When the neutral point defect V_In (site 1 of 2) in trigonal InGa2N3 in P3m1 (36-atom cell) is calculated with WC (remark: doubtful), the total magnetic moment per cell is 0.081 μ_B and the largest on-site spin moment is 0.033 μ_B.
We ran r2SCAN meta-GGA on the (10-10) surface of LaPtIn in P-62m (6.6 Å film) and found that its mean nearest-neighbour distance is 2.875 Å, its slab thickness d between the centres of the outermost atoms is 5.165 Å and its shortest nearest-neighbor distance is 2.739 Å.
We ran DFT (PBEsol) on a film, in (001) orientation, of RbBr (rubidium bromide) (about 10 Å thick, with K for the outermost Rb) and found that its electron affinity χ is 1.82 eV.
We ran r2SCAN0 on a neutral Se vacancy (site 1 of 3) in W2SSe3 in P3m1 (24-atom cell) and found that its calculated maximum bandgap in the neighbourhood of the Fermi energy is 1.651 eV and its calculated HOMO-LUMO energy gap ΔE_HL is 1.651 eV.
When the (001) surface of brezinaite (Cr3S4) in C2/m (5.4 Å film) is calculated with PW91, the calculated band-gap energy is 0.00 eV.
When TiCrN2 in P4/mmm is calculated with DFT-LDA (remark: doubtful: it includes the strain energy of another functional's geometry), the heat of formation is -1.40 eV/atom.
We ran r2SCAN+D3(BJ) on the point defect Cl_Te in 1T-zirconium ditelluride (1 in 18) and found that its substitution energy E_sub is -1.21 eV.
We ran EAM (force field) on rhombohedral Fe3Ni2 in R-3m (remark: without LO-TO splitting) and found that its maximum zone-center phonon frequency (no LO-TO splitting) is 284 cm-1.
We ran AM05 on a tetragonal TiAu2(001) slab in I4/mmm (16.9 Å film) and found that its vacuum work function is 4.97 eV.
We ran HSE06@PBE on a two-dimensional (2D) nanosheet of trigonal HfSeS in P3m1 (4 layers) and found that its calculated band-gap energy is 1.35 eV.
We ran MACE-MPA-0 (machine-learned potential) on a tetragonal W4Mo3(001) slab in I4/mmm (11.0 Å film) and found that its γ_surf is 4.03 J/m².
When the point defect Ga_Sn in hexagonal La5Sn3 in P63/mcm (16.7% Ga) is calculated with r2SCAN meta-GGA, the unit cell dimension a is 9.437 Å, the lattice parameter c is 7.124 Å, the average distance from the dopant site to its 11 nearest neighbors is 3.530 Å and the volumetric strain based on volume per atom is -1.137 %.